Simulation summary

According to r2SCAN+rVV10, Rb6Sn2S7 in P212121 has a formation energy of -1.20 eV per atom. According to r2SCAN+rVV10, Rb3Ge2Br5Cl2 in I4/mmm has a formation energy of -1.39 eV per atom. At the r2SCAN+rVV10 level, ZrICl2 in Cmcm shows a formation energy of -1.76 eV per atom. At the r2SCAN+rVV10 level, C9H10HoN3O9 in P-1 shows a formation energy of -0.89 eV per atom.